First-principles data

SnGeO4 (space group Cmmm) | r²SCAN | hole effective mass (harmonic mean over directions) 1.369 m_e
hexagonal trilithium phosphide (space group #194), (11-20)-plane biaxial strain: +0.5% | GGA-PBE | hole effective mass (harmonic mean over directions) 0.642 m_e | energy relative to the unstrained structure 0.224 meV per atom | mean in-plane normal stress in the tension-positive convention 0.491 GPa
hawleyite (cadmium(II) sulfide), (001) biaxial strain, ε_∥ = +2.4%, ε_⊥ = 0 | WC | hole effective mass (harmonic mean over directions) 0.256 m_e | energy relative to the unstrained structure 10.79 meV per atom | mean in-plane normal stress in the tension-positive convention 2.797 GPa [experimental value: unstrained CdS (P63mc): hole mass 0.8 m_e (density-of-states)]
magnesium zinc telluride (MgZn2Te3) (space group #156) | r²SCAN | hole effective mass (harmonic mean over directions) 0.282 m_e